First-principles data

HgGaSeTe in P6̄m2, hexagonal (keeping the InGaSeTe lattice) was studied in PBE+D3(BJ), where its ⟨dNN⟩ equals 2.660 angstrom and its average Hg-site bond length (4 nearest neighbors) equals 2.843 angstrom.